Crystal  Case  Method  Bader atomic charge Q(Cu) of the reacting atom in the transition-state structure [e]  Bader atomic charge Q(Al) of the reacting atom in the transition-state structure [e]  Bader atomic charge Q(C) of the reacting atom in the transition-state structure [e]
bare Cu(111)  reaction AlMe* → Al* + Me* (further dissociation; following AlMe3 → AlMe2* + Me* and then AlMe2* → AlMe* + Me*; the grafted Al is bonded to three Cu of the surface), 0.88 nm² cell  r2SCAN+rVV10  0.08  0.93  -0.34